| compound | symmetry | functional | result |
|---|---|---|---|
| Y2ScZrBi4 | P2/m | r²SCAN+rVV10 | unscreened Drude plasma frequency ħω_p 3.33 eV; smallest principal Drude plasma energy ħω_p 3.21 eV; position of the lowest plasmon resonance 15.38 eV; solar absorptivity of the opaque material 56 %; luminous transmittance T_lum for a 10 nm thin film 28 %; hyperbolic bandwidth 0.00 eV |
| Cu6Zn5 | Immm | DFT-r2SCAN | unscreened Drude plasma frequency ħω_p 7.69 eV; smallest principal Drude plasma energy ħω_p 7.37 eV; position of the lowest plasmon resonance 12.51 eV; −ε′/ε″ (633 nm) 1.9; solar absorptivity of the opaque material 22 %; luminous transmittance T_lum for a 10 nm thin film 38 % |
| La2Pt3Al4Si | P-4m2 | DFT-r2SCAN | unscreened Drude plasma frequency ħω_p 3.96 eV; smallest principal Drude plasma energy ħω_p 2.00 eV; position of the lowest plasmon resonance 14.70 eV; −ε′/ε″ (633 nm) 0.16; solar absorptivity of the opaque material 39 %; luminous transmittance T_lum for a 10 nm thin film 30 % |
| YFe2Al | Pmma | DFT-r2SCAN | unscreened Drude plasma frequency ħω_p 3.38 eV; smallest principal Drude plasma energy ħω_p 2.89 eV; position of the lowest plasmon resonance 14.66 eV; solar absorptivity of the opaque material 42 %; luminous transmittance T_lum for a 10 nm thin film 24 %; hyperbolic bandwidth 0.00 eV |
| Ag4Au2Ga | Cmmm | DFT-r2SCAN | unscreened Drude plasma frequency ħω_p 6.08 eV; smallest principal Drude plasma energy ħω_p 4.82 eV; −ε′/ε″ (633 nm) 1.1; solar absorptivity of the opaque material 24 %; luminous transmittance T_lum for a 10 nm thin film 32 %; hyperbolic bandwidth 0.00 eV |
| Y4RuZn3 | P4/mmm | DFT-r2SCAN | unscreened Drude plasma frequency ħω_p 4.03 eV; smallest principal Drude plasma energy ħω_p 3.60 eV; position of the lowest plasmon resonance 12.78 eV; −ε′/ε″ (633 nm) 0.02; solar absorptivity of the opaque material 46 %; luminous transmittance T_lum for a 10 nm thin film 30 % |
| La6InSb | P4/mmm | DFT-r2SCAN | unscreened Drude plasma frequency ħω_p 3.44 eV; smallest principal Drude plasma energy ħω_p 3.28 eV; position of the lowest plasmon resonance 9.95 eV; −ε′/ε″ (633 nm) 0.70; solar absorptivity of the opaque material 34 %; luminous transmittance T_lum for a 10 nm thin film 28 % |
| BaGd2Mn2O7 | P42/mnm | r²SCAN+U | unscreened Drude plasma frequency ħω_p 2.15 eV; smallest principal Drude plasma energy ħω_p 0.01 eV; position of the lowest plasmon resonance 12.96 eV; solar absorptivity of the opaque material 76 %; luminous transmittance T_lum for a 10 nm thin film 83 %; hyperbolic bandwidth 0.47 eV |